Relaxed structures from a DFT study of cleavage through a sheet of V on Rh sites in the (111) plane of Rh (Fm-3m); 4.0 V per nm² or 1 per 4 primitive cells of the plane, neutral cell, cut between atomic planes 2.19 Å apart

They can include metastable forms, forms that only their symmetry keeps from distorting, and reference structures, such as a clean host or a free molecule. Many lattices were held, and may come from another functional. Learned potentials proposed many of the starting structures, and made any amorphous part.

A slab (27 Rh and 1 V atoms, net moment 2.1 μB), relaxed in r2SCAN with the first 4 atoms held:
28
Lattice="5.3743 0 0 2.6871 4.6543 0 0 0 25.7" pbc="T T F"
Rh 1.344 0.775 12.832
Rh 4.031 0.775 12.832
Rh 2.687 3.103 12.832
Rh 5.375 3.103 12.832
Rh 1.344 0.775 6.28
Rh 4.031 0.774 6.29
Rh 2.687 3.103 6.29
Rh 5.375 3.103 6.29
Rh 2.689 1.552 8.44
Rh 5.373 1.552 8.44
Rh 4.031 3.877 8.44
Rh 6.718 3.878 8.441
Rh 0 0 10.617
Rh 2.687 0 10.617
Rh 1.344 2.327 10.617
Rh 4.031 2.327 10.629
Rh 6.718 3.878 14.984
Rh 2.687 1.551 15.05
Rh 5.375 1.551 15.05
Rh 4.031 3.878 15.05
Rh 4.031 2.327 17.25
Rh 0.008 0.004 17.252
Rh 2.679 0.004 17.252
Rh 1.344 2.317 17.252
V 1.344 0.775 19.299
Rh 4.031 0.79 19.4
Rh 2.7 3.095 19.4
Rh 5.361 3.095 19.4

A slab (27 Rh and 1 V atoms, net moment 1 μB), relaxed in r2SCAN with the first 4 atoms held:
28
Lattice="5.3743 0 0 2.6871 4.6543 0 0 0 25.7" pbc="T T F"
Rh 1.344 0.776 12.832
Rh 4.031 0.776 12.832
Rh 2.687 3.103 12.832
Rh 5.374 3.103 12.832
Rh 1.338 0.773 6.286
Rh 4.025 0.772 6.295
Rh 2.681 3.1 6.295
Rh 5.37 3.1 6.295
Rh 2.684 1.55 8.442
Rh 5.369 1.55 8.442
Rh 4.026 3.874 8.442
Rh 6.713 3.876 8.443
Rh 4.028 2.325 10.629
Rh 6.715 2.325 10.616
Rh 5.371 4.653 10.616
Rh 8.059 4.653 10.616
Rh 6.72 3.88 14.984
Rh 2.69 1.553 15.05
Rh 5.377 1.553 15.05
Rh 4.033 3.88 15.05
Rh 0.013 0.008 17.25
Rh 2.683 0.008 17.25
Rh 1.348 2.32 17.25
Rh 4.035 2.33 17.247
V 1.35 0.78 19.3
Rh 4.036 0.794 19.397
Rh 2.706 3.098 19.397
Rh 5.367 3.098 19.396

A periodic cell of the crystal with a sheet of the guest (Rh27V), relaxed in r2SCAN:
{"group": "R-3m", "cell": {"a": 5.374, "c": 46.083}, "sites": [["Rh", "6c", 0, 0, 0.1429], ["Rh", "6c", 0, 0, 0.2859], ["Rh", "6c", 0, 0, 0.4292], ["Rh", "9e", 0, 0.5, 0], ["Rh", "18h", 0.0001, 0.5, 0.5717], ["Rh", "18h", 0.0002, 0.5001, 0.8572], ["Rh", "18h", 0.0027, 0.5014, 0.7134], ["V", "3a", 0, 0, 0]]}
